[r2SCAN+rVV10] bare wurtzite ZnO(10-10), reaction AlMe2* → AlMe* + Me* (further dissociation; following AlMe3 → AlMe2* + Me*; the grafted Al is bonded to two O and one Zn of the surface), 1.34 nm² cell (remark: not checked against measurements): energy barrier = 0.59 eV, reverse barrier = 0.67 eV